Compound, System, Method, Remark, 0 K thermochemical threshold energy [eV]
O⁻ formation from gas-phase CdO by electron attachment with loss of atomic Cd, -, CCSD(T)//ωB97X-D3(BJ), not checked against measurements; the neutral has a lower form, -0.77
EI fragmentation pathway OsO + e⁻ → Os⁺ + O + 2e⁻ (gas phase), -, CCSD(T)//ωB97X-D3(BJ), not checked against measurements; a large triples correction; a ground state's spin is unsure; lacks the spin-orbit correction, 13.29
gas-phase dissociative ionization e⁻ + MoO2Me → MoO2 + CH3⁺ + 2 e⁻, -, PBE0-D3(BJ)//ωB97X-D3(BJ), not checked against measurements, 12.96
the gas-phase dissociative electron attachment e⁻ + BH(OMe) → BH⁻ + OCH3, -, r²SCAN-D4//ωB97X-D3(BJ), not checked against measurements, 4.85
H⁻ production by DEA to gas-phase C2H5 with C2H4 as the neutral fragment, parent molecule: ethyl radical, ωB97M-V//ωB97X-D3(BJ), not checked against measurements, 0.77
gas-phase ion-pair formation e⁻ + Ta(NEt)Br3 → Ta(NEt)Br2⁺ + Br⁻ + e⁻, -, r²SCAN-D4//ωB97X-D3(BJ), not checked against measurements, 8.56
gas-phase dissociative electron attachment e⁻ + In(allyl) → In⁻ + allyl, -, r²SCAN-D4//ωB97X-D3(BJ), not checked against measurements; a structure keeps a stray imaginary mode; an atom's spin-orbit lowering may be too small, 1.36
the gas-phase dissociative ionization e⁻ + TiOBr2 → TiBr2 + O⁺ + 2 e⁻, -, r²SCAN-D4//ωB97X-D3(BJ), not checked against measurements, 20.51
gas-phase electron-impact dissociative ionization CoHF + e⁻ → F⁺ + CoH + 2e⁻, -, r²SCAN-D4//ωB97X-D3(BJ), not checked against measurements, 22.46
gas-phase DEA channel InH2(PH3) + e⁻ → InH2⁻ + PH3, -, B2GP-PLYP-D3(BJ)//ωB97X-D3(BJ), not checked against measurements, -0.94
polar dissociation of an isolated Co(CO)2(NO)(PH3) molecule to Co(CO)(NO)(PH3)⁻ and CO⁺ by electron impact, -, ωB97M-V//ωB97X-D3(BJ), not checked against measurements; spin-contaminated, 14.48
gas-phase ion-pair formation e⁻ + GeMe(OMe)2 → GeMe(OMe)⁺ + OCH3⁻ + e⁻, -, PBE0-D3(BJ)//ωB97X-D3(BJ), not checked against measurements, 8.83
the gas-phase dissociative ionization e⁻ + AlMe3(NH3) → AlMe3⁺ + NH3 + 2 e⁻, -, CCSD(T)//ωB97X-D3(BJ), not checked against measurements, 9.97
gas-phase ion-pair formation e⁻ + FeCpH(CO) → FeH(CO)⁺ + Cp⁻ + e⁻, -, ωB97M-V//ωB97X-D3(BJ), not checked against measurements, 9.00
gas-phase dissociative ionization e⁻ + GeEtCl → GeEt⁺ + Cl + 2 e⁻, -, r²SCAN-D4//ωB97X-D3(BJ), not checked against measurements, 11.09
dipolar dissociation (DD) channel e⁻ + IrI3 → I⁻ + [IrI2]⁺ + e⁻ (gas phase), -, CCSD(T)//ωB97X-D3(BJ), not checked against measurements; a ground state's spin is unsure, 7.42
gas-phase dissociative electron attachment e⁻ + GeH2(SMe2) → GeH(SMe2)⁻ (as loosely held pieces) + H, -, r²SCAN-D4//ωB97X-D3(BJ), not checked against measurements, 2.38
gas-phase dissociative electron attachment e⁻ + GaH2(NHtBu) → GaH(NHtBu) + H⁻, -, CCSD(T)//ωB97X-D3(BJ), not checked against measurements, 2.77
gas-phase electron-impact dissociative ionization NiOBr + e⁻ → Br⁺ + NiO + 2e⁻, -, B2GP-PLYP-D3(BJ)//ωB97X-D3(BJ), not checked against measurements; spin-contaminated, 14.88
gas-phase electron-impact dissociative ionization MgClI + e⁻ → Cl⁺ + MgI + 2e⁻, -, r²SCAN-D4//ωB97X-D3(BJ), not checked against measurements, 17.68
gas-phase dissociative ionization e⁻ + ZrF(NMe2)2 → Zr(NMe2)2⁺ + F + 2 e⁻, -, r²SCAN-D4//ωB97X-D3(BJ), not checked against measurements, 12.38
gas-phase electron-impact dissociative ionization e + InH(NH2) → InH⁺ + NH2 + 2e, -, CCSD(T)//ωB97X-D3(BJ), not checked against measurements, 9.64
gas-phase dissociative electron attachment e⁻ + YCl2(NEtMe) → YCl(NEtMe) + Cl⁻, -, B2GP-PLYP-D3(BJ)//ωB97X-D3(BJ), not checked against measurements, 1.85
electron-attachment-induced fragmentation of gaseous In(OH) into OH⁻ and a neutral indium atom, -, CCSD(T)//ωB97X-D3(BJ), not checked against measurements, 2.27